DFT results

We ran DFT-LDA on GeSb2Se2Te2 [R-3m] (-1.5% (0001) biaxial strain) and found that its volume is 25.8 Å³/atom.
When In3GaAl2N6 [P3m1] (P3m1 configuration, 12% heteroatomic pairs) is calculated with PBE+D3 (remark: doubtful: it includes the strain energy of another functional's geometry), the formation energy is -0.60 eV/atom.
When alpha-CoSO4 (-1.2% (100) biaxial strain) is calculated with DFT (PBE), the largest spin moment on one atom is 2.504 μB, the energy relative to the unstrained cell is 1.270 meV/atom and the mean in-plane stress, positive in tension is -1.360 GPa. In the lab, unstrained CoSO4 (α, Cmcm) shows an ordered moment of 3.3 μB (for Co, 4.2 K).
We ran DFT-LDA on Ca2In2O5 [C2/c] and found that its mean electron effective mass is 0.21 m_e.